DFT results

Cs₂TeSe₂ [Cmc2₁, orthorhombic] | DFT-PBE | mean atomic volume: 41.2 A^3/atom
phi-AgIn₂ [I4/mcm, tetragonal] | DFT (LDA) | electronic DOS in a window of about ±0.2 eV centered on the Fermi energy: 0.398 states/eV per atom
BaSrZr₂O₆ [Amm2, orthorhombic] | r2SCAN+rVV10 | calculated VBM–CBM gap: 3.81 eV
Al₂NAs [P3m1, trigonal], at the lattice parameters of Al₂NP | DFT-PBEsol | total density of states (TDOS) at EF: 0.111 states/eV per atom
Mg4S3Te [P3m1] | DFT-PBEsol | enthalpy of formation: -1.22 eV/atom
WMoSe2Te2 [P3m1] | DFT-r2SCAN (remark: doubtful: it includes the strain energy of another functional's geometry) | enthalpy of formation: -0.39 eV/atom
Cd₃SeTe₂ [Imm2, orthorhombic], under +3.6% shear between [010] and [100] | PBE0 | calculated min. direct gap: 2.081 eV
Heusler MnFe₂Al [Fm3̄m, cubic] | DFT-PBEsol (remark: not the ground state; doubtful) | electronic DOS in a window of about ±0.2 eV centered on the Fermi energy: 0.447 states/eV per atom | near-EF spin polarization: 82.09 %
WMo3S3Se5 [P3m1], -3% biaxial strain in the (0001) plane | PET-MAD-S 1.6+D3(BJ) (machine-learned potential) | mean atomic volume: 18.6 A^3/atom
NaFeSn₂O₆ [C2/c, monoclinic], under biaxial strain of +1.6% in the (001) plane | optB88-vdW (remark: not the ground state) | net magnetization: 0.50 μB per atom
InGaAl₂N₄ [I4̄, tetragonal], under 10 GPa pressure | DFT-PBEsol | mean atomic volume: 11.2 A^3/atom
MnNBr [P6̄m2, hexagonal], under 4 GPa pressure | DFT (LDA) (remark: not the ground state) | net magnetization: 1.33 μB per atom
KLaSn₂O₆ [P4/mmm, tetragonal], under biaxial strain of +2% in the (110) plane | GW (G0W0 from PBE) | calculated min. direct gap: 2.491 eV
wurtzite magnesium telluride [P6₃mc, hexagonal], under biaxial strain of +2% in the (112̄0) plane | DFT-PBE | energy relative to the unstrained structure: 4.526 meV atom⁻¹ | average in-plane normal stress (+ tensile, − compressive): 1.073 GPa
cubic perovskite caesium magnesium fluoride, under biaxial strain of +2.4% in the (001) plane | DFT-PBEsol | calculated VBM–CBM gap: 6.64 eV
low cristobalite (silicon(IV) oxide), +3.6% biaxial strain in (001), no Poisson relaxation | revPBE+D3(BJ) | energy relative to the unstrained structure: 7.569 meV atom⁻¹ | average in-plane normal stress (+ tensile, − compressive): 2.353 GPa